Calculated properties

formula  space group  system  functional  remark  isomer shift (IS) at the Np site relative to NpAl2 [mm/s]
PbNp(PO4)2  #148  neptunium-237 Mössbauer spectra  DFT-r2SCAN  -  -7
Ba2NpMoO6  #87  neptunium-237 Mössbauer spectra  DFT-r2SCAN  -  -32
CuSc2NpO8  #12  neptunium-237 Mössbauer spectra  DFT-r2SCAN  Its Cu is formally divalent, but has no moment here. Opposed spins weren't tried, and may lie lower and have a far wider gap, so this state and its values may be false  -82
Tl2U3NpO12  #166  neptunium-237 Mössbauer spectra  DFT-r2SCAN  -  -10